First-principles data

crystal  symmetry  case  theory  remark  result  lab value
TaNb₃W₂Mo₆  Immm  at p = 12 GPa  GGA-PBEsol  -  DOS within ~0.4 eV of E_F 0.487 states/eV per atom  -
Fe₂InTaO₆  R3  -  LDA  -  DOS within ~0.2 eV of E_F 1.338 states/eV per atom; spin polarization near the Fermi level 1.65 %; largest on-site spin moment 3.400 μB  -
palladium(II) metaarsenate  P-31m  -  r²SCAN  -  atomic volume 10.5 Å3/atom  -
CrPSiO  Pmc21  spins up-up-down-down  GGA-PBEsol  -  average nearest-neighbor distance 1.977 Å  -
lanthanum copper oxysulfide  P4/nmm  with the lattice vectors of LaCuOSe  HSE  -  computed energy gap 2.73 eV  unstrained LaCuOS (P4/nmm): band gap = 3.1 eV (298 K)
Fe₆In₂SnPb₃  Imm2  at p = 3 GPa  GGA-PBEsol  not the ground state  magnetic moment 0.89 Bohr magnetons per atom  -
Zr₃Ti₂Si₃  Cmcm  -  PET-OMat-S (machine-learned potential)  -  atomic volume 18.0 Å3/atom  -
CaMgTi₄O₈  Amm2  -  HSE  -  atomic volume 10.2 Å3/atom  -
Nb4CuTe8  F-43m  on the lattice of V4CuTe8  GGA-PBEsol  -  ν_H 0.380; v_L (polycrystal) 4.102 km/s; aggregate shear-wave velocity V_S 1.808 km/s; Debye characteristic temperature from elastic data 211.3 K  -
Fe3Mo  Pm-3n  on the lattice of CrFe3  WC  -  DOS within ~0.2 eV of E_F 0.623 states/eV per atom; spin polarization near the Fermi level -47.19 %; largest on-site spin moment 1.994 μB  -
Ti₆SnBi₂  P-62m  -  PET-OMat-S (machine-learned potential)  -  bulk modulus B 99 GPa  -
ZrTiSnS₆  R3  -  HSE12s  -  computed smallest valence-to-conduction band gap at the same k-point 1.889 eV  -